According to DFT-HSE06, Heusler Pd2HfSn (Fm-3m) has a theoretical band gap of 0.00 eV.
At the r2SCAN+rVV10 level, C7H12Cl3CuNO (P-1, No. 2) shows an average Bader charge of N of -1.36 e, an average Bader charge of H of 0.21 e, an average Bader charge of Cu of 1.06 e, an average Bader charge of C of 0.13 e, an average Bader charge of O of -1.20 e and an average Bader charge of Cl of -0.64 e.